Formula & Method & Reaction entropy at 298 K and 1 bar [J/(mol K)] & Zero-point contribution to the reaction enthalpy [kJ/mol] \\
\hline
gas-phase protolysis Ti(CH3)2Cp2 + HCl → Ti(CH3)Cp2Cl + CH4 & ωB97X-D3(BJ) & -2.8 & 11.4 \\